First-principles data

Within r2SCAN meta-GGA, an O atom (bonded to 1 Ga and 1 Zn; to 1 In, 1 Ga and 1 Zn without the defect; 1.48 Å from the defect) at interstitial H (charge +1; as a hydroxyl; nearest metals Zn at 2.5 Å, In at 2.6 Å, Ga at 2.6 Å, Zn at 2.6 Å and Zn at 2.8 Å) in low-density a-InGaZnO4 (ρ = 4.75 g/cm³) (remark: not checked against measurements; a learned potential made the glass; includes a lasting rearrangement of the glass; without the cell's charged background, about 0.2 eV higher per unit of positive charge; with the core hole its sign may differ) is found to have an initial-state oxygen 1s core-electron binding energy minus its mean value in the film without defects of -0.16 eV and a ΔE_B(O 1s, initial state) with respect to the same site in the defect-free cell of -0.78 eV.
Within r2SCAN meta-GGA, an O atom (bonded to 1 Ga and 3 Zn; to 1 Ga and 2 Zn without the defect; 3.22 Å from the defect) at an O vacancy holding two H (charge +2; as one H on metal and a hydroxyl; the missing O was bonded to 2 Ga and 2 Zn; nearest metals Ga at 1.8 Å, Zn at 2.6 Å, Zn at 2.9 Å, Ga at 3.0 Å and Zn at 3.1 Å) in amorphous gallium zinc oxide with an atomic Ga:Zn ratio of 1:1 (remark: not checked against measurements; a learned potential made the glass; without the cell's charged background, about 0.2 eV higher per unit of positive charge; with the core hole its sign may differ) is found to have an initial-state oxygen 1s core-electron binding energy minus its mean value in the film without defects of -0.12 eV and a ΔE_B(O 1s, initial state) with respect to the same site in the defect-free cell of 0.29 eV.
An O atom (bonded to 2 In and 1 Ga; 2.95 Å from the defect) at interstitial H (charge -1; as a hydroxyl; nearest metals In at 2.3 Å, Zn at 2.4 Å, In at 2.6 Å, In at 2.7 Å and In at 3.4 Å) in non-crystalline In–Ga–Zn oxide with [In]:[Ga]:[Zn] = 4:1:1 was studied in r2SCAN meta-GGA (remark: not checked against measurements; a learned potential made the glass; it may ionize in a larger cell; metals trap two of the electrons, and in HSE06 such forms are almost never as stable as charge +1; includes a lasting rearrangement of the glass; without the cell's charged background, about 0.2 eV higher per unit of positive charge; with the core hole its sign may differ), where its initial-state oxygen 1s core-electron binding energy minus its mean value in the film without defects equals -0.14 eV and its ΔE_B(O 1s, initial state) with respect to the same site in the defect-free cell equals -0.16 eV.
An O atom (bonded to 2 In and 1 Zn; 3.01 Å from the defect) at an O vacancy holding one H (charge -1; as H on metal; the missing O was bonded to 2 In and 1 Zn; nearest metals Zn at 1.8 Å, In at 2.1 Å, In at 2.3 Å, In at 3.3 Å and In at 3.4 Å) in non-crystalline In–Ga–Zn oxide with [In]:[Ga]:[Zn] = 2:1:3 was studied in r2SCAN meta-GGA (remark: not checked against measurements; a learned potential made the glass; metals trap two of the electrons, and in HSE06 such forms are almost never as stable as charge +1; includes a lasting rearrangement of the glass; without the cell's charged background, about 0.2 eV higher per unit of positive charge; with the core hole its sign may differ), where its initial-state oxygen 1s core-electron binding energy minus its mean value in the film without defects equals -1.01 eV and its ΔE_B(O 1s, initial state) with respect to the same site in the defect-free cell equals 0.15 eV.
Within r2SCAN meta-GGA, an O atom (of a hydroxyl; neighbours In at 2.07 Å (which has 5 O), In at 2.26 Å (7 O); H at 0.983 Å; 0.98 Å from the defect) at interstitial H (charge -1; as a hydroxyl; nearest metals In at 2.4 Å, In at 2.5 Å, In at 2.9 Å, Ga at 2.9 Å and Ga at 3.3 Å) in amorphous In-Ga-Zn oxide (In:Ga:Zn = 3:1:1) (remark: not checked against measurements; a learned potential made the glass; metals trap two of the electrons, and in HSE06 such forms are almost never as stable as charge +1; without the cell's charged background, about 0.2 eV higher per unit of positive charge; with the core hole its sign may differ) is found to have an initial-state oxygen 1s core-electron binding energy minus its mean value in the film without defects of -0.10 eV and a ΔE_B(O 1s, initial state) with respect to the same site in the defect-free cell of -0.53 eV.
Within r2SCAN meta-GGA, an O atom (bonded to 4 In; 2.60 Å from the defect) at interstitial H (charge -1; as H on metal; nearest metals In at 1.8 Å, In at 2.0 Å, In at 2.2 Å, In at 3.0 Å and In at 3.4 Å) in non-crystalline In2O3 (remark: not checked against measurements; a learned potential made the glass; usually not the lowest form at this charge; includes a lasting rearrangement of the glass; without the cell's charged background, about 0.2 eV higher per unit of positive charge; with the core hole its sign may differ) is found to have an initial-state oxygen 1s core-electron binding energy minus its mean value in the film without defects of -0.13 eV and a ΔE_B(O 1s, initial state) with respect to the same site in the defect-free cell of -0.12 eV.
Within r2SCAN meta-GGA, an O atom (of a hydroxyl; neighbours Ga at 1.84 Å (which has 4 O), Ga at 1.87 Å (5 O); H at 1.006 Å; 1.01 Å from the defect) at interstitial H (charge +1; as a hydroxyl; nearest metals Ga at 2.3 Å, Ga at 2.4 Å, Ga at 2.4 Å, Ga at 2.8 Å and Ga at 3.0 Å) in non-crystalline Ga2O3 (remark: not checked against measurements; a learned potential made the glass; without the cell's charged background, about 0.2 eV higher per unit of positive charge; with the core hole its sign may differ) is found to have an initial-state oxygen 1s core-electron binding energy minus its mean value in the film without defects of 0.80 eV and a ΔE_B(O 1s, initial state) with respect to the same site in the defect-free cell of 1.78 eV.
An O atom (bonded to 1 In, 2 Ga and 1 Zn; 2.74 Å from the defect) at an O vacancy holding two H (charge 0; as two H on metals; the missing O was bonded to 2 In, 1 Ga and 1 Zn; nearest metals Zn at 1.9 Å, Ga at 2.1 Å, In at 2.5 Å, In at 3.1 Å and In at 3.6 Å) in non-crystalline In–Ga–Zn oxide with [In]:[Ga]:[Zn] = 3:2:1 was studied in r2SCAN meta-GGA (remark: not checked against measurements; a learned potential made the glass; with the core hole its sign may differ), where its initial-state oxygen 1s core-electron binding energy minus its mean value in the film without defects equals 1.30 eV and its ΔE_B(O 1s, initial state) with respect to the same site in the defect-free cell equals 0.18 eV.
Within r2SCAN meta-GGA, an O atom (bonded to 1 In and 2 Ga; 2.83 Å from the defect) at an O vacancy (charge 0; the missing O was bonded to 1 In and 2 Ga; nearest metals Ga at 1.5 Å, Ga at 1.5 Å, In at 2.3 Å, Ga at 2.7 Å and Ga at 3.5 Å) in amorphous In-Ga-Zn oxide (In:Ga:Zn = 2:3:1) (remark: not checked against measurements; a learned potential made the glass; with the core hole its sign may differ) is found to have an initial-state oxygen 1s core-electron binding energy minus its mean value in the film without defects of -0.14 eV and a ΔE_B(O 1s, initial state) with respect to the same site in the defect-free cell of -0.20 eV.
Within r2SCAN meta-GGA, an O atom (bonded to 1 In and 2 Ga; 2.95 Å from the defect) (the lower in shift of 2 such) at an O vacancy holding two H (charge 0; as two H on metals; the missing O was bonded to 3 Ga; nearest metals Ga at 2.0 Å, Ga at 2.0 Å, Ga at 2.5 Å, Ga at 3.2 Å and Ga at 3.6 Å) in amorphous indium gallium oxide with an atomic In:Ga ratio of 1:5 (remark: not checked against measurements; a learned potential made the glass; with the core hole its sign may differ) is found to have an initial-state oxygen 1s core-electron binding energy minus its mean value in the film without defects of -0.43 eV and a ΔE_B(O 1s, initial state) with respect to the same site in the defect-free cell of -0.18 eV.
Within r2SCAN meta-GGA, an O atom (bonded to 3 In and 1 Zn; to 2 In and 2 Zn without the defect; 2.50 Å from the defect) at an O vacancy (charge +2; the missing O was bonded to 2 In and 2 Zn; nearest metals Zn at 1.9 Å, In at 2.2 Å, In at 2.3 Å, Zn at 2.6 Å and Ga at 3.2 Å) in non-crystalline In–Ga–Zn oxide with [In]:[Ga]:[Zn] = 5:1:6 (remark: not checked against measurements; a learned potential made the glass; without the cell's charged background, about 0.2 eV higher per unit of positive charge; with the core hole its sign may differ) is found to have an initial-state oxygen 1s core-electron binding energy minus its mean value in the film without defects of 0.11 eV and a ΔE_B(O 1s, initial state) with respect to the same site in the defect-free cell of 0.25 eV.
Within r2SCAN meta-GGA, an O atom (bonded to 1 In and 2 Ga; 2.79 Å from the defect) at an O vacancy holding one H (charge +1; as H on metal; the missing O was bonded to 1 Ga and 2 Zn; nearest metals Ga at 1.8 Å, Zn at 2.0 Å, Zn at 2.5 Å, Zn at 3.5 Å and Zn at 3.7 Å) in amorphous In-Ga-Zn oxide (In:Ga:Zn = 1:1:2) (remark: not checked against measurements; a learned potential made the glass; without the cell's charged background, about 0.2 eV higher per unit of positive charge; with the core hole its sign may differ) is found to have an initial-state oxygen 1s core-electron binding energy minus its mean value in the film without defects of 0.17 eV and a ΔE_B(O 1s, initial state) with respect to the same site in the defect-free cell of 0.16 eV.
Within r2SCAN meta-GGA, an O atom (bonded to 3 In and 1 Ga; 3.93 Å from the defect) at interstitial H (charge +1; as a hydroxyl; nearest metals In at 2.6 Å, In at 2.6 Å, Ga at 2.8 Å, In at 2.8 Å and In at 3.2 Å) in amorphous indium gallium oxide with an atomic In:Ga ratio of 3:1 (remark: not checked against measurements; a learned potential made the glass; includes a lasting rearrangement of the glass; without the cell's charged background, about 0.2 eV higher per unit of positive charge; with the core hole its sign may differ) is found to have an initial-state oxygen 1s core-electron binding energy minus its mean value in the film without defects of 0.07 eV and a ΔE_B(O 1s, initial state) with respect to the same site in the defect-free cell of 0.14 eV.
An O atom (bonded to 1 In and 2 Ga; 2.09 Å from the defect) at an O vacancy (charge +2; the missing O was bonded to 2 In and 1 Zn; nearest metals In at 2.2 Å, In at 2.5 Å, Zn at 2.7 Å, Ga at 3.4 Å and Ga at 3.5 Å) in non-crystalline In–Ga–Zn oxide with [In]:[Ga]:[Zn] = 1:3:2 was studied in r2SCAN meta-GGA (remark: not checked against measurements; a learned potential made the glass; includes a lasting rearrangement of the glass; without the cell's charged background, about 0.2 eV higher per unit of positive charge; with the core hole its sign may differ), where its initial-state oxygen 1s core-electron binding energy minus its mean value in the film without defects equals 0.19 eV and its ΔE_B(O 1s, initial state) with respect to the same site in the defect-free cell equals 0.36 eV.
Within r2SCAN meta-GGA, an O atom (bonded to 2 In and 1 Zn; 3.81 Å from the defect) at interstitial H (charge -1; as a hydroxyl; nearest metals Ga at 2.4 Å, Zn at 2.6 Å, Ga at 2.6 Å, Ga at 2.6 Å and In at 2.9 Å) in non-crystalline In–Ga–Zn oxide with [In]:[Ga]:[Zn] = 2:1:1 (remark: not checked against measurements; a learned potential made the glass; the structure isn't a minimum in HSE06; metals trap two of the electrons, and in HSE06 such forms are almost never as stable as charge +1; includes a lasting rearrangement of the glass; without the cell's charged background, about 0.2 eV higher per unit of positive charge; with the core hole its sign may differ) is found to have an initial-state oxygen 1s core-electron binding energy minus its mean value in the film without defects of -0.50 eV and a ΔE_B(O 1s, initial state) with respect to the same site in the defect-free cell of -0.06 eV.
Within r2SCAN meta-GGA, an O atom (neighbours Zn at 1.90 Å (which has 4 O), Zn at 1.92 Å (4 O), Zn at 1.93 Å (4 O), In at 2.25 Å (5 O); 2.66 Å from the defect) at interstitial H (charge -1; as H on metal; nearest metals In at 1.8 Å, Ga at 2.2 Å, Zn at 2.3 Å, In at 3.1 Å and In at 3.3 Å) in non-crystalline In–Ga–Zn oxide with [In]:[Ga]:[Zn] = 3:1:2 (remark: not checked against measurements; a learned potential made the glass; usually not the lowest form at this charge; without the cell's charged background, about 0.2 eV higher per unit of positive charge; with the core hole its sign may differ) is found to have an initial-state oxygen 1s core-electron binding energy minus its mean value in the film without defects of -0.36 eV and a ΔE_B(O 1s, initial state) with respect to the same site in the defect-free cell of -0.67 eV.